HSE06 predicts that a (10-12)-oriented trigonal Y2ScN3 surface [P-3m1] (Y2ScN3-terminated, with Y2ScN3 beneath, from the bulk band edges) has an electron affinity of 2.79 eV.
r2SCAN with HSE06 band edges predicts that a missing oxygen atom in monoclinic Al2Ge2O7 [C2/c] (on the 4e position, fractional coordinates 0, 0.67, 0.25) has an E_ZPL (hole capture, initial charge -1) of 5.09 eV, an E_rel (h⁺ capture at q = -1) of 1.17 eV, a mean phonon energy of the q → q + 1 hole-capture transition with q = -1 of 71 meV, a S (Huang–Rhys, lower bound) for h⁺ capture at q = -1 of 16.4, a classical barrier ΔE_b for non-radiative hole capture in the -1 charge state of 3.30 eV and a peak photon energy emitted if hole capture by the -1 charge state is radiative of 3.92 eV.
r2SCAN predicts that a (100)-oriented monoclinic FeCr2S4 surface [C2/m] (Cr-terminated, with 2 S beneath) has a site-projected magnetic moment of the outermost Cr atoms of 2.69 μB and a site-projected magnetic moment of the outermost Fe atoms of 3.43 μB.
r2SCAN with HSE06 band edges gives aluminum replacing germanium in triclinic CaGe2O5 (Wyckoff site 1a, x = 0, y = 0, z = 0) (remark: further charges may be stable) a number of unpaired spins in charge state 0 of 1 and a number of unpaired spins in charge state -1 of 0.00.